Computed values

r²SCAN run on IrAg8 in I4/mmm finished: density of states within about 0.4 eV of the Fermi level = 0.431 states/eV per atom
HSE06 run on Ag-Cu-In compound Ag₄CuIn in Amm2 (remark: doubtful: it includes the strain energy of another functional's geometry) finished: energy of formation = 0.02 eV per atom
r²SCAN+D3(BJ)-ATM run on Mg3Y3Cu2Ga in P-62m, (10-10) surface, 19.3 Å film finished: surface energy = 1.43 J/m²
HSE06 run on Y-Rh-Zn-Cd compound YRhZnCd₃ in R3m finished: calculated band gap = 0.15 eV
GGA-PBEsol run on Cr₂Pt₆B (chromium platinum boride) in Fm3̄m, (111) facet, 18.4 Å thick finished: mean distance to the nearest neighbour = 2.225 Å, distance between the film's outermost nuclei = 16.20 Å, shortest distance between two atoms = 2.050 Å
r²SCAN+rVV10 run on Al₂Ga₆N₅P₃ in Pm, neutral Ga vacancy defect (site 6 of 6), 32-atom simulation cell finished: calculated gap between filled and empty levels = 0.000 eV
LDA run on CGe₃Sn₂ in Imm2, (100) facet, 5.8 Å thick finished: density of states within about 0.2 eV of the Fermi level = 0.315 states/eV per atom
r²SCAN run on AgCu2 in C2/m, Pt substituting for Ag (13-fold site), 1 in 12 finished: density of states within about 0.4 eV of the Fermi level = 0.290 states/eV per atom
TM run on Pt-Ag compound Pt₇Ag₅ in P2/m (remark: doubtful: it includes the strain energy of another functional's geometry) finished: energy of formation = 0.03 eV per atom
B3PW91 run on Ge₄SeTe₃ in Pm (remark: doubtful) finished: onset of strong absorption (10 per μm) = 1.340 eV, reflectance at 589 nm = 66.58 %, refractive index at 589 nm = 7.145, extinction coefficient at 589 nm = 4.379, refractive index at 193 nm = 1.429, extinction coefficient at 193 nm = 2.063
GGA-PBEsol run on La-Cu-Ga compound LaCu₃Ga₄ in P4/mmm, neutral Ga on the Cu site (8-fold site), 32-atom supercell, referenced to the pure elements (remark: doubtful) finished: defect formation energy = 0.46 eV
PET-OMat-S (machine-learned potential) run on Sc-Ir-Ga-Al compound Sc₃IrGa₂Al₃ in P6̄2m finished: lowest optical phonon at the zone centre (negative if imaginary) = 120.2 cm⁻¹
PET-MAD-S 1.6 (machine-learned potential) run on AsBSi₂ in I4̄2d, (110) facet, 7.2 Å thick finished: surface energy = 1.56 J/m²
GGA-PBEsol run on NbPd14Al in P4/mmm, neutral Pd vacancy (site 4 of 5), 32-atom cell, from the pure elements finished: defect formation energy = 1.47 eV
vdW-DF2 run on Ir-Pt compound IrPt₄ in I4/m finished: density of states within about 0.4 eV of the Fermi level = 1.667 states/eV per atom
r²SCAN run on Ir-Al-In-Sn compound Ir₄Al₂InSn₃ in Pm finished: density of states within about 0.4 eV of the Fermi level = 0.298 states/eV per atom, energy of mixing from Ir4In3Sn3 and Ir4Al3Sn3 in the P2/m structure = -2.691 meV/atom
LDA run on Ga₈SSe₆Te in P3m1, neutral Ga vacancy defect (site 6 of 8), 48-atom simulation cell finished: calculated gap between filled and empty levels = 0.000 eV
HSE03 run on CaY2HfP4 in P2/m finished: density of states within about 0.4 eV of the Fermi level = 0.107 states/eV per atom
BEEF-vdW run on ScGe₂ (scandium germanide) in Cmcm, (001) facet, 5.7 Å thick finished: density of states within about 0.2 eV of the Fermi level = 0.604 states/eV per atom
r²SCAN+SOC run on Ba₂Cu₄GeSb₃ in P4̄m2, neutral Cu vacancy defect (site 1 of 3), 30-atom supercell, referenced to the pure elements (remark: doubtful: it includes the strain energy of another functional's geometry) finished: defect formation energy = 0.29 eV
GGA-PBEsol run on SrGaN (strontium gallium nitride) in P4/nmm, (100) facet, 3.8 Å thick finished: electron affinity = 1.66 eV
mBJ run on Al8N7P in Cm, As substituting for N (site 1 of 7), 1 in 14 finished: calculated widest gap near the Fermi level = 1.327 eV, calculated gap between filled and empty levels = 1.327 eV
r²SCAN run on Au-In compound AuIn in P2₁/m, neutral In vacancy defect, 24-atom cell, Au-rich growth conditions finished: defect formation energy = 0.68 eV
HSEsol run on Zr₅Ti₅Ge₆ (zirconium titanium germanide) in Amm2, neutral Zr vacancy defect (next to 5 Ge, 5 Ti and 5 Zr), 32-atom simulation cell finished: density of states within about 0.4 eV of the Fermi level = 0.429 states/eV per atom
PET-OMat-S (machine-learned potential) run on Ge₅S₂Se₂Te in R3m, (112̄0) facet, 7.8 Å thick finished: surface energy = 0.17 J/m²
r²SCAN run on YRu₄P₂ (yttrium ruthenium phosphide) in P4₂/mnm, (001) facet, 9.4 Å thick finished: work function = 4.22 eV
MS-PBEl run on BaMg₂AuSi (barium magnesium gold silicide) in Fmm2 finished: volume = 24.7 Å³ per atom
BEEF-vdW run on Ti₂C (titanium carbide) in Pnma, (100) facet, 9.9 Å thick (remark: doubtful: it includes the strain energy of another functional's geometry) finished: surface energy = 2.56 J/m²
vdW-DF-cx run on Al₄AsIn₄P₇ in Pm, Ge dopant on an In site (site 3 of 4), 1 of 8 replaced (remark: doubtful: it includes the strain energy of another functional's geometry) finished: substitution energy = 0.98 eV
r²SCAN run on NbMo2Al8, (100) film, about 14 Å thick (on the ordered crystal's own axes), with Co for the outermost Al (remark: doubtful: the cell isn't fully relaxed) finished: work function = 4.38 eV
PBEsol+DMFT run on Hf2MnRh in Fm-3m, (110) surface, 9.0 Å film finished: largest lasting moment of a d shell in the paramagnet = 2.365 μB, largest instantaneous moment of a d shell = 2.850 μB
TM run on Pd₅Si (palladium silicide) in Cmcm, neutral Pd vacancy defect (next to 12 Pd), 36-atom cell, Si-rich growth conditions (remark: doubtful: it includes the strain energy of another functional's geometry) finished: defect formation energy = 1.16 eV